{"compound": "Na6CSe", "space_group": "R-3m", "method": "AM05", "theoretical bandgap energy [eV]": 0.00}